Simulation summary

DFT (r2SCAN) predicts that the rhombohedral In₃GaTe₄ (112̄0) surface [No. 166] (10.7 Å film) has a vacuum work function of 4.42 eV.
DFT (PBEsol) predicts that the tetragonal SrLaNiO₄ (100) surface [No. 107] (3.8 Å film) has a vacuum work function of 3.66 eV.
DFT (r2SCAN) gives the rhombohedral Ag₃Cu₂ (112̄0) surface [No. 166] (11.1 Å film) a vacuum work function of 4.19 eV.
r2SCAN+D4 gives the hexagonal CaAg₂In (101̄0) surface [No. 194] (8.2 Å film) a vacuum work function of 3.37 eV.